When a neutral Mo vacancy (site 1 of 2) in MoN (P63/mmc) (32-atom cell, Mo-rich) is calculated with LDA (remark: doubtful: it includes the strain energy of another functional's geometry), the defect formation energy is 1.9 eV.
When a neutral missing Lu atom in CsLuS2 (P6_3/mmc, No. 194) (pure-element reservoirs, 32-atom supercell) is calculated with PBE+D3(BJ) (remark: doubtful: it includes the strain energy of another functional's geometry), the defect formation energy is 9.8 eV.
We ran PBEsol on neutral interstitial P in ordered AlP0.5As0.5 (R3m, No. 160) (28-atom supercell under -1% (0001) biaxial strain ({111} of the parent cubic lattice), pure-element chemical potentials) and found that its defect formation energy is 3.0 eV.
When a neutral missing As atom (site 2 of 3) in Al2As3In4Sb3 (P1, No. 1) (pure-element reservoirs, 24-atom supercell) is calculated with PBEsol+D3(BJ) (remark: doubtful: it includes the strain energy of another functional's geometry), the defect formation energy is 2.8 eV.
When a neutral missing Cd atom (site 4 of 5) in Cd5HgS6 (P3m1, No. 156) (pure-element reservoirs, 36-atom supercell) is calculated with PET-OMat-S (machine-learned potential), the defect formation energy is 3.6 eV.
We ran SevenNet-0 (machine-learned potential) on a neutral Ge vacancy (site 1 of 2) in GeSi4 (R3m) (30-atom cell, Si-rich) and found that its defect formation energy is 2.3 eV.
We ran PBEsol on a neutral Mo vacancy in MoWN2 (P-6m2) (32-atom cell, from the pure elements) and found that its defect formation energy is -0.4 eV.
We ran LDA on a neutral missing C atom (site 3 of 6) in C6Si5Sn (P3m1, No. 156) (pure-element reservoirs, 48-atom supercell) (remark: doubtful: it includes the strain energy of another functional's geometry) and found that its defect formation energy is 3.9 eV.
When neutral interstitial Sn in ordered Sn0.125Si0.375Ge0.5 (I-42m, No. 121) (pure-element reservoirs, 32-atom supercell) is calculated with PET-OMat-S (machine-learned potential), the defect formation energy is 3.4 eV.
We ran rev-vdW-DF2 on a neutral Te vacancy (site 1 of 6) in MgZn2Te3 (Cm) (36-atom cell, from the pure elements) (remark: doubtful: it includes the strain energy of another functional's geometry) and found that its defect formation energy is 2.9 eV.
We ran r²SCAN on a neutral missing Se atom in ordered WS1.5Se0.5 (P-3m1, No. 164) (pure-element reservoirs, 36-atom supercell) (remark: doubtful: it includes the strain energy of another functional's geometry) and found that its defect formation energy is 2.6 eV.
We ran MACE-MPA-0 (machine-learned potential) on a neutral missing Al atom (site 2 of 2) in Al2InO6Sc (R3, No. 146) (pure-element reservoirs, 40-atom supercell) and found that its defect formation energy is 11.1 eV.
When a neutral Mo-on-S antisite in 2H-MoS2 (P63/mmc) (24-atom cell, S-rich) is calculated with SevenNet-l3i5 (machine-learned potential) (remark: doubtful: it includes the strain energy of another functional's geometry), the defect formation energy is 7.0 eV.
We ran LDA on a neutral missing Ta atom in C4Si3Ta (P3m1, No. 156) (pure-element reservoirs, 32-atom supercell) (remark: doubtful: it includes the strain energy of another functional's geometry) and found that its defect formation energy is 4.2 eV.
We ran PBE on neutral interstitial N in GePd6Si2 (P3, No. 143) (pure-element reservoirs, 27-atom supercell) (remark: doubtful) and found that its defect formation energy is 2.3 eV.
When a neutral missing Sn atom in cubic antiperovskite Ca3OSn (pure-element reservoirs, 35-atom supercell) is calculated with PBEsol, the defect formation energy is 4.2 eV.